LAK on r2SCAN geometries run on InGaZnO4 quenched into the amorphous state at 270 K ps⁻¹, Ga atom (bonded to 5 O; to 4 O without the defect; 3.30 Å from the defect) at an O vacancy (charge 0; the missing O was bonded to 2 In, 1 Ga and 1 Zn; nearest metals Zn at 1.8 Å, In at 1.9 Å, In at 2.7 Å, Ga at 3.3 Å and Ga at 3.5 Å) (remark: such values missed their lab check; a learned potential made the glass; includes a lasting rearrangement of the glass) finished: quadrupole coupling C_Q of ⁷¹Ga = -5.4 MHz
r²SCAN run on amorphous In-Ga oxide (In:Ga = 1:1), Ga atom (bonded to 5 O; 4.00 Å from the defect) at interstitial H (charge -1; as a hydroxyl; nearest metals Ga at 2.5 Å, In at 2.7 Å, Ga at 2.8 Å, In at 3.1 Å and Ga at 3.3 Å) (remark: such values missed their lab check; a learned potential made the glass; it may ionize in a larger cell; metals trap two of the electrons, and in HSE06 such forms are almost never as stable as charge +1; includes a lasting rearrangement of the glass) finished: quadrupole coupling C_Q of ⁷¹Ga = -8.3 MHz, field-gradient asymmetry η = 0.39
LAK on r2SCAN geometries run on amorphous phase of In-Ga-Zn-O with 1:3:2 cation stoichiometry, Ga atom (with a share of the trapped electrons; neighbours O at 1.83, 1.86 and 1.92 Å; nearest metal Ga at 2.40 Å; 1.61 Å from the defect) at an O vacancy holding one H (charge -1; as H on metal; the missing O was bonded to 3 Ga; nearest metals Ga at 1.6 Å, Ga at 1.8 Å, Ga at 2.1 Å, Ga at 3.4 Å and Ga at 3.6 Å) (remark: such values missed their lab check; a learned potential made the glass; metals trap two of the electrons, and in HSE06 such forms are almost never as stable as charge +1) finished: quadrupole coupling C_Q of ⁷¹Ga = -25.6 MHz, field-gradient asymmetry η = 0.59
LAK on r2SCAN geometries run on amorphous Ga-Zn oxide (Ga:Zn = 5:1), Ga atom (bonded to 5 O and 1 H; to 5 O without the defect; 1.97 Å from the defect) at interstitial H (charge -1; as H on metal; nearest metals Ga at 1.7 Å, Ga at 2.0 Å, Ga at 2.5 Å, Zn at 2.9 Å and Ga at 3.1 Å) (remark: such values missed their lab check; a learned potential made the glass; usually not the lowest form at this charge) finished: quadrupole coupling C_Q of ⁷¹Ga = 12.8 MHz
HSE06 on r2SCAN geometries run on amorphous Ga2O3, Ga atom (bonded to 4 O; 3.26 Å from the defect) at interstitial H (charge +1; as a hydroxyl; nearest metals Ga at 2.4 Å, Ga at 2.5 Å, Ga at 2.8 Å, Ga at 3.3 Å and Ga at 3.3 Å) (remark: such values missed their lab check; a learned potential made the glass; includes a lasting rearrangement of the glass) finished: quadrupole coupling C_Q of ⁷¹Ga = -20.5 MHz
LAK on r2SCAN geometries run on a-GaZnO (Ga:Zn = 1:5), Ga atom (neighbours O at 1.77, 1.78 and 1.79 Å; nearest metal Zn at 3.07 Å; 2.04 Å from the defect) at an O vacancy (charge +2; the missing O was bonded to 1 Ga and 2 Zn; nearest metals Zn at 2.0 Å, Ga at 2.0 Å, Zn at 2.5 Å, Zn at 3.2 Å and Ga at 3.2 Å) (remark: such values missed their lab check; a learned potential made the glass) finished: quadrupole coupling C_Q of ⁷¹Ga = 62.4 MHz, field-gradient asymmetry η = 0.05
r²SCAN run on a-InGaO (In:Ga = 3:1), Ga atom (bonded to 4 O; 3.19 Å from the defect) at an O vacancy (charge 0; the missing O was bonded to 1 In and 2 Ga; nearest metals Ga at 1.6 Å, Ga at 1.9 Å, In at 2.0 Å, Ga at 3.2 Å and In at 3.2 Å) (remark: such values missed their lab check; a learned potential made the glass) finished: quadrupole coupling C_Q of ⁷¹Ga = 17.4 MHz, field-gradient asymmetry η = 0.44
HSE06 on r2SCAN geometries run on amorphous phase of In-Ga-Zn-O with 1:2:1 cation stoichiometry, Ga atom (neighbours O at 1.88, 1.93, 1.96 and 2.02 Å; H at 1.60 Å; nearest metal Ga at 2.80 Å; 1.6 Å from the defect) at an O vacancy holding one H (charge -1; as H on metal; the missing O was bonded to 1 In and 2 Ga; nearest metals In at 1.6 Å, Ga at 1.7 Å, Ga at 2.0 Å, Zn at 3.4 Å and In at 3.8 Å) (remark: such values missed their lab check; a learned potential made the glass; metals trap two of the electrons, and in HSE06 such forms are almost never as stable as charge +1; the sign means little, as η is near 1) finished: quadrupole coupling C_Q of ⁷¹Ga = -26.1 MHz, field-gradient asymmetry η = 0.95
r²SCAN run on a-GaZnO (Ga:Zn = 2:1), Ga atom (bonded to 6 O; to 5 O without the defect; 3.81 Å from the defect) at an O vacancy holding one H (charge +1; as H on metal; the missing O was bonded to 2 Ga and 1 Zn; nearest metals Ga at 1.8 Å, Zn at 2.0 Å, Ga at 2.5 Å, Zn at 3.1 Å and Ga at 3.3 Å) (remark: such values missed their lab check; a learned potential made the glass) finished: quadrupole coupling C_Q of ⁷¹Ga = 16.9 MHz, field-gradient asymmetry η = 0.34
LAK on r2SCAN geometries run on amorphous In-Ga-Zn oxide (In:Ga:Zn = 1:4:1), Ga atom (bonded to 5 O; 3.56 Å from the defect) at interstitial H (charge +1; as a hydroxyl; nearest metals Ga at 2.3 Å, Zn at 2.5 Å, Ga at 2.5 Å, Ga at 2.5 Å and Zn at 2.8 Å) (remark: such values missed their lab check; a learned potential made the glass) finished: quadrupole coupling C_Q of ⁷¹Ga = -14.1 MHz
HSE06 on r2SCAN geometries run on a-InGaO (In:Ga = 2:1), Ga atom (bonded to 5 O; 3.05 Å from the defect) at interstitial H (charge -1; as a hydroxyl; nearest metals In at 2.4 Å, In at 2.6 Å, In at 2.7 Å, In at 2.8 Å and Ga at 3.1 Å) (remark: such values missed their lab check; a learned potential made the glass; metals trap two of the electrons, and in HSE06 such forms are almost never as stable as charge +1) finished: quadrupole coupling C_Q of ⁷¹Ga = 16.0 MHz
LAK on r2SCAN geometries run on amorphous phase of In-Ga-Zn-O with 1:1:2 cation stoichiometry, Ga atom (bonded to 4 O; 2.52 Å from the defect) at interstitial H (charge +1; as a hydroxyl; nearest metals Zn at 2.3 Å, Zn at 2.5 Å, Ga at 2.5 Å, In at 2.9 Å and Ga at 3.0 Å) (remark: such values missed their lab check; a learned potential made the glass) finished: quadrupole coupling C_Q of ⁷¹Ga = -18.5 MHz
r²SCAN run on a-InGaO (In:Ga = 1:2), Ga atom (bonded to 5 O; 3.99 Å from the defect) at an O vacancy holding one H (charge -1; as H on metal; the missing O was bonded to 4 In; nearest metals In at 2.0 Å, In at 2.1 Å, In at 2.2 Å, In at 2.8 Å and Ga at 3.3 Å) (remark: such values missed their lab check; a learned potential made the glass; metals trap two of the electrons, and in HSE06 such forms are almost never as stable as charge +1) finished: quadrupole coupling C_Q of ⁷¹Ga = -14.6 MHz, field-gradient asymmetry η = 0.23